## YNiGa3Al (space group No. 63)
r²SCAN results
enthalpy of formation: -0.56 eV per atom

## Gd(C2O4)Cl·3H2O (space group No. 14)
r²SCAN+rVV10 results
enthalpy of formation: -1.57 eV per atom

## K2PmInCl6 (space group No. 146)
r²SCAN+rVV10 results
enthalpy of formation: -2.18 eV per atom

## FeNbO4 (space group No. 119)
r²SCAN+U results
enthalpy of formation: -2.43 eV per atom

## Ba2MnSe4 (space group No. 62)
r²SCAN+rVV10 results
enthalpy of formation: -1.60 eV per atom

## Ba3Mg7Ag4 (space group No. 12)
r²SCAN results
enthalpy of formation: -0.15 eV per atom

## TiNi6In (space group No. 123)
r²SCAN results
enthalpy of formation: -0.26 eV per atom

## RbAgNpTe3 (space group No. 63)
r²SCAN+rVV10 results
enthalpy of formation: -1.00 eV per atom

## SnP15 (space group No. 2)
r²SCAN+rVV10 results
enthalpy of formation: 0.05 eV per atom

## FeF4 (space group P212121)
r²SCAN+U results
enthalpy of formation: -2.07 eV per atom

## Na2Sr(CO3)2 (space group No. 148)
r²SCAN results
enthalpy of formation: -2.11 eV per atom

## Rb2Ag2NpS4 (space group C2/m)
r²SCAN+rVV10 results
enthalpy of formation: -1.25 eV per atom